First-principles data

PBEsol run on ScPt2Zn3 in P6/mmm, -0.5% biaxial strain in the (0001) plane finished: electronic DOS in a window of about ±0.2 eV centered on the Fermi energy = 0.544 states/eV per atom, E_strained − E_unstrained = 0.603 meV atom⁻¹, mean in-plane stress (negative in compression) = -1.304 GPa
LDA run on CoSi in Pnma finished: electronic DOS in a window of about ±0.2 eV centered on the Fermi energy = 0.585 states/eV per atom
v2-sregTM run on ZrLaBa2O6 in C2/m, -2.4% uniaxial strain along [010] finished: electronic DOS in a window of about ±0.2 eV centered on the Fermi energy = 1.066 states/eV per atom
PBEsol+D3(BJ) run on Au3SF2 in Immm finished: electronic DOS in a window of about ±0.2 eV centered on the Fermi energy = 0.246 states/eV per atom
PBEsol run on MgPd2Zn3 in P6/mmm finished: electronic DOS in a window of about ±0.2 eV centered on the Fermi energy = 0.320 states/eV per atom, Voigt–Reuss–Hill shear modulus = 42.19 GPa, Hill Young's modulus E_H = 112.7 GPa, C11 = 151.2 GPa, C12 = 89.33 GPa, C13 = 77.12 GPa
MS2 run on VWS3Se in P3m1, +1.5% biaxial strain in the (0001) plane finished: electronic DOS in a window of about ±0.2 eV centered on the Fermi energy = 0.239 states/eV per atom, spin polarization P close to the Fermi level = -36.02 %, maximum local spin moment = 1.019 μ_B
LDA run on TaHfW4Mo2 in P-4m2 finished: electronic DOS in a window of about ±0.2 eV centered on the Fermi energy = 0.566 states/eV per atom
HSE06 run on V3TiC2P2 in P3m1 finished: electronic DOS in a window of about ±0.2 eV centered on the Fermi energy = 0.276 states/eV per atom, Voigt–Reuss–Hill shear modulus = 170.4 GPa, Hill Young's modulus E_H = 414.5 GPa, C11 = 411.6 GPa, C12 = 122.7 GPa, C13 = 171.1 GPa